Simulation summary

Q: What does PBEsol ΔSCF on r²SCAN geometries give for a Ti atom (bonded to 1 O at 2.00 Å and 5 N at 2.07 to 2.21 Å; 2.5 Å from the defect's centre; in the electrode's outer plane) at interstitial H (2.4 Å into the amorphous HfO2 from the electrode's outer plane) in a stack of a-HfO2 between two TiN(001) contacts (5.2 extra O/nm²) (remark: atoms' shifts narrowly missed their lab check; one small model of the interface; the stack has a lower, rebuilt form)?
A: The defect-induced shift in the Ti 2p binding energy of the same atom is 0.00 eV, the Ti 2p initial-state shift referenced to the same atom without the defect is 0.52 eV and the final-state term of ΔEB(Ti 2p) relative to the same atom in the defect-free model is -0.52 eV.

Q: What does r²SCAN ΔSCF give for N_O in anatase (titania) (charge -1, atom: Ti with 1 N at 1.92 Å and 5 O at 1.94 to 2.12 Å, 1.9 Å from the defect) (remark: such values missed their lab check, which had only other elements)?
A: The Ti 2p BE shift vs. pristine crystal is -0.70 eV, the Ti 2p BE shift due to initial-state effects, relative to the perfect lattice is -0.61 eV and the final-state contribution to the Ti 2p core-level shift relative to the perfect crystal is -0.09 eV.